Calculated properties

Compound	Symmetry	Theory	Result
tetragonal HfTaN	P4/nmm, no. 129	r2SCAN meta-GGA	Hf 5d orbital occupancy per atom 2.5; occupied Hf 5d band center relative to the Fermi level -3.79 eV; Ta 5d orbital occupancy per atom 3.9; occupied Ta 5d band center relative to the Fermi level -2.13 eV; N 2p orbital occupancy per atom 4.1; occupied N 2p band center relative to the Fermi level -5.59 eV
tetragonal V2WRu	P4/mmm, no. 123	r2SCAN meta-GGA	V 3d orbital occupancy per atom 3.8; occupied V 3d band center relative to the Fermi level -2.42 eV; W 5d orbital occupancy per atom 5.1; occupied W 5d band center relative to the Fermi level -2.72 eV; Ru 4d orbital occupancy per atom 7.3; occupied Ru 4d band center relative to the Fermi level -3.34 eV
tetragonal Mg2Rh5SnSi2	P4/mbm, no. 127	r2SCAN meta-GGA	Rh 4d orbital occupancy per atom 8.6; occupied Rh 4d band center relative to the Fermi level -2.89 eV; Sn 5s orbital occupancy per atom 1.3; occupied Sn 5s band center relative to the Fermi level -8.46 eV; Sn 5p orbital occupancy per atom 2.7; occupied Sn 5p band center relative to the Fermi level -3.91 eV
Sr2FeHfO6	C2/m	r2SCAN+U	Fe 3d orbital occupancy per atom 5.6; occupied Fe 3d band center relative to the Fermi level -6.00 eV; Hf 5d orbital occupancy per atom 1.8; occupied Hf 5d band center relative to the Fermi level -3.54 eV; O 2p orbital occupancy per atom 5.1; occupied O 2p band center relative to the Fermi level -2.57 eV
hexagonal La3Mg3IrAu2	P-62m, no. 189	r2SCAN meta-GGA	La 5d orbital occupancy per atom 2.4; occupied La 5d band center relative to the Fermi level -2.16 eV; La 4f orbital occupancy per atom 0.2; occupied La 4f band center relative to the Fermi level -1.76 eV; Ir 5d orbital occupancy per atom 8.4; occupied Ir 5d band center relative to the Fermi level -2.38 eV
triclinic (NH4)2Si(NH3)S3·2NH3	P-1, no. 2	r2SCAN+rVV10	Si 3p orbital occupancy per atom 2.0; centroid of the occupied Si 3p PDOS (E_VBM = 0) -6.06 eV; N 2p orbital occupancy per atom 4.3; centroid of the occupied N 2p PDOS (E_VBM = 0) -6.68 eV; H 1s orbital occupancy per atom 0.5; centroid of the occupied H 1s PDOS (E_VBM = 0) -7.50 eV
Hf2Zr3TaN6	C2/m	r2SCAN meta-GGA	Hf 5d orbital occupancy per atom 2.3; occupied Hf 5d band center relative to the Fermi level -5.04 eV; Zr 4d orbital occupancy per atom 2.5; occupied Zr 4d band center relative to the Fermi level -4.29 eV; Ta 5d orbital occupancy per atom 3.3; occupied Ta 5d band center relative to the Fermi level -4.26 eV
monoclinic Ca2Mn2Si4O11(OH)4·2H2O	C2, no. 5	r2SCAN+U	Mn 3d orbital occupancy per atom 4.9; centroid of the occupied Mn 3d PDOS (E_VBM = 0) -3.87 eV; H 1s orbital occupancy per atom 0.3; centroid of the occupied H 1s PDOS (E_VBM = 0) -7.98 eV; Si 3p orbital occupancy per atom 0.9; centroid of the occupied Si 3p PDOS (E_VBM = 0) -5.79 eV
K2Pt(PO4)2	P-3	r2SCAN meta-GGA	K 3p orbital occupancy per atom 6.0; centroid of the occupied K 3p PDOS (E_VBM = 0) -11.83 eV; Pt 5d orbital occupancy per atom 7.6; centroid of the occupied Pt 5d PDOS (E_VBM = 0) -3.51 eV; P 3p orbital occupancy per atom 1.1; centroid of the occupied P 3p PDOS (E_VBM = 0) -5.51 eV
Zr2Cu3Ga	Fmmm	r2SCAN meta-GGA	Ga 4p orbital occupancy per atom 2.7; occupied Ga 4p band center relative to the Fermi level -2.76 eV
monoclinic C7H16N2O4	P21, no. 4	r2SCAN+rVV10	C 2p orbital occupancy per atom 2.6; centroid of the occupied C 2p PDOS (E_VBM = 0) -4.89 eV; H 1s orbital occupancy per atom 0.6; centroid of the occupied H 1s PDOS (E_VBM = 0) -5.18 eV; O 2p orbital occupancy per atom 4.7; centroid of the occupied O 2p PDOS (E_VBM = 0) -2.81 eV
CsBa2Cr2H11	I4/mmm	r2SCAN meta-GGA	H 1s orbital occupancy per atom 1.4; centroid of the occupied H 1s PDOS (E_VBM = 0) -1.75 eV
hexagonal Ti6SiSb2	P-62m, no. 189	r2SCAN meta-GGA	Ti 3d orbital occupancy per atom 3.0; occupied Ti 3d band center relative to the Fermi level -1.74 eV; Si 3p orbital occupancy per atom 3.2; occupied Si 3p band center relative to the Fermi level -3.34 eV; Sb 5s orbital occupancy per atom 1.5; occupied Sb 5s band center relative to the Fermi level -10.67 eV
monoclinic Y3Pd2Sn4	C2/m, no. 12	r2SCAN meta-GGA	Sn 5p orbital occupancy per atom 2.9; occupied Sn 5p band center relative to the Fermi level -2.86 eV
monoclinic La4AsN2Te2	C2/m, no. 12	r2SCAN+rVV10	La 5d orbital occupancy per atom 1.8; centroid of the occupied La 5d PDOS (E_VBM = 0) -2.40 eV; La 4f orbital occupancy per atom 0.2; centroid of the occupied La 4f PDOS (E_VBM = 0) -1.18 eV; As 4s orbital occupancy per atom 1.6; centroid of the occupied As 4s PDOS (E_VBM = 0) -9.40 eV
tetragonal MnIn5	I4/mcm, no. 140	r2SCAN meta-GGA	Mn 3d orbital occupancy per atom 5.6; occupied Mn 3d band center relative to the Fermi level -3.09 eV; In 5s orbital occupancy per atom 1.2; occupied In 5s band center relative to the Fermi level -5.12 eV; In 5p orbital occupancy per atom 1.9; occupied In 5p band center relative to the Fermi level -3.38 eV